DFT results

DFT-r2SCAN predicts that S diffusion along the Σ13 (431)[-111] symmetric tilt grain boundary in fcc Cu (remark: this method missed its lab check; may depend on the cell's width) has a diffusion barrier of the S interstitial or interstitialcy along [-111] of 0.98 eV and a diffusion barrier of the S interstitial or interstitialcy along [2-57] of 1.08 eV.